At the PBEsol level, the (100) surface of LiLaSb<sub>2</sub> (space group P4/nmm) (thickness t = 4.3 Å) (remark: doubtful) shows a mean density of states in a window of roughly ±0.2 eV centred on E<sub>F</sub> of 0.394 states/eV per atom. At the r²SCAN level, the (11-20) surface of IrAl<sub>3</sub> (space group R-3m) (thickness t = 4.3 Å) (remark: doubtful) shows a mean density of states in a window of roughly ±0.2 eV centred on E<sub>F</sub> of 0.617 states/eV per atom. At the revPBE level, the (11-20) surface of HfMoN<sub>2</sub> (space group P-6m2) (thickness t = 7.3 Å) shows a mean density of states in a window of roughly ±0.2 eV centred on E<sub>F</sub> of 0.550 states/eV per atom. According to PBEsol, the (111) surface of Cd (space group Fm-3m) (22.7 Å film) (remark: doubtful: the k-mesh, or the interpolation on it, may be too coarse) has a mean density of states in a window of roughly ±0.2 eV centred on E<sub>F</sub> of 0.304 states/eV per atom. According to r²SCAN, the (110) surface of NiRu (space group P4/mmm) (thickness t = 10.9 Å) has a mean density of states in a window of roughly ±0.2 eV centred on E<sub>F</sub> of 1.395 states/eV per atom. At the optB88-vdW level, the (100) surface of alpha-ZrSi (thickness t = 10.4 Å) shows a mean density of states in a window of roughly ±0.2 eV centred on E<sub>F</sub> of 0.592 states/eV per atom. According to BLYP, the (001) surface of rock-salt ScC (thickness t = 4.6 Å) has a mean density of states in a window of roughly ±0.2 eV centred on E<sub>F</sub> of 1.247 states/eV per atom. At the LDA level, the (010) surface of TiSi (space group Cmmm) (6.3 Å film) shows a mean density of states in a window of roughly ±0.2 eV centred on E<sub>F</sub> of 0.782 states/eV per atom. According to PBE+D3(BJ), a 2D sheet of Sc<sub>2</sub>SeTe<sub>2</sub> (space group R-3m) (2-layer) has a mean density of states in a window of roughly ±0.2 eV centred on E<sub>F</sub> of 0.102 states/eV per atom. At the PBE level, the (110) surface of B2 NiAl (space group Pm-3m) (thickness t = 6.1 Å) shows a mean density of states in a window of roughly ±0.2 eV centred on E<sub>F</sub> of 0.495 states/eV per atom. At the r2SCAN+D3(BJ) level, a 2D sheet of O1-CoO<sub>2</sub> (3-layer) shows a mean density of states in a window of roughly ±0.2 eV centred on E<sub>F</sub> of 0.656 states/eV per atom, a spin polarisation of the electronic states near the Fermi level of -97.55 % and a largest single-site spin moment (m<sub>max</sub>) of 0.719 μ_B. According to PBEsol, the (11-20) surface of AgInSTe (space group R3m) (thickness t = 5.9 Å) has a mean density of states in a window of roughly ±0.2 eV centred on E<sub>F</sub> of 0.627 states/eV per atom. At the PBE level, the (010) surface of Hf3O8 (space group Cmmm) (16.8 Å film) shows a mean density of states in a window of roughly ±0.2 eV centred on E<sub>F</sub> of 1.300 states/eV per atom. According to PBEsol, the (010) surface of WMo<sub>2</sub>C<sub>3</sub> (space group Cm) (thickness t = 8.7 Å) has a mean density of states in a window of roughly ±0.2 eV centred on E<sub>F</sub> of 0.424 states/eV per atom. According to LDA, the (110) surface of B2 CoAl (thickness t = 10.1 Å) has a mean density of states in a window of roughly ±0.2 eV centred on E<sub>F</sub> of 0.620 states/eV per atom. At the PBEsol level, PtCu<sub>3</sub> (space group C2/m) shows a mean density of states in a window of roughly ±0.2 eV centred on E<sub>F</sub> of 0.367 states/eV per atom and a Fermi-surface average of v<sub>F</sub> of 6.620 10⁵ m/s.